First-principles data

The H_i–P_C center in 4H-silicon carbide (4H polytype, charge +1, spin 1/2, on the hexagonal site of C, about Cs symmetry, nucleus: C with 4 Si at 1.85 to 1.89 Å, 3.69 Å from the atom with the most spin) was studied in PBEsol on HSE06 geometries (remark: this charge is never the stable one), where its isotropic ¹³C hyperfine coupling a equals 29.2 MHz, its axial ¹³C hyperfine coupling b (A∥ = a + 2b) equals 2.97 MHz and its net spin on the atom (in its Voronoi cell) equals 0.032 electrons.